Simulation summary

Calculations on triclinic ReSeTe (P-1) with MACE-MPA-0+D3(BJ) (machine-learned potential) yield a softest optical mode frequency at q = 0 (negative if unstable) of 78.94 1/cm. Calculations on the cubic MgAgBi (110) surface (F-43m) (thickness t = 21.1 Å) with r²SCAN+SOC (remark: doubtful: it includes the strain energy of another functional's geometry) yield a surface formation energy of 0.5 J/m^2. With HSE06, we obtain for orthorhombic Sr3LaRuZnO8 (Amm2) a largest local magnetic moment (spin contribution) of 2.109 μB. Calculations on the trigonal Ce2N2Se (11-20) surface (P-3m1) (thickness t = 7.8 Å) with HSE12 (remark: doubtful: it includes the strain energy of another functional's geometry) yield a surface formation energy of 1.0 J/m^2. With r2SCAN, we obtain for the point defect Mo(Ti) in cubic HfTiMn4 (F-43m) (1 in every 4 substituted) (remark: doubtful) a substitution energy of 0.7 eV. With rMS-RPBEl, we obtain for tetragonal Zr2Ti2CrN5 (I4/mmm) a net magnetization of 0.3 μ_B/atom. Calculations on the point defect Vac(Ga)⁰ in monoclinic CsGaSe2 (C2/c) (32-atom supercell) with r2SCAN yield a calculated widest DOS gap near the Fermi level EF of 1.822 eV and a calculated occupied-unoccupied gap of 0.144 eV. With PBEsol, we obtain for rhombohedral K5LiSb2 (R-3m) an elastic constant C33 of 31.90 GPa, an elastic constant C44 of 2.11 GPa and a Poisson's ratio from the Hill-averaged bulk and shear moduli of 0.326. Calculations on orthorhombic Ir4Mg2CdSi (Fmm2) with PBEsol yield an average volume per atom of 14 Å3/atom. Calculations on the trigonal InAl3As2Sb2 (11-20) surface (P3m1) (thickness t = 8.5 Å) with HSE03 yield a calculated direct gap Eg,dir of 1.624 eV. With RS-DDH, we obtain for the point defect In(Al) in rhombohedral Mg2AlBiO6 (R3) (1 in every 4 substituted) (remark: doubtful) a calculated widest DOS gap near the Fermi level EF of 3.499 eV. Calculations on Mo substituting for Pt (site 3 of 3) in PtS (P42/m) (1 in 16) with DSH yield a calculated occupied-unoccupied gap of 0.530 eV, a net spin magnetic moment per cell of 4 μB and a largest local magnetic moment (spin contribution) of 3.033 μB.